Simulation summary

## Sn_Si in CoSi(100) (Co/Si-terminated, site depth 3.0 Å)
rev-vdW-DF2 results
remark: this method missed its lab check on pure metals; the clean slab may be magnetic
ΔE_sub for host + α-Sn(s) → Sn-substituted host + Si(s): 2.31 eV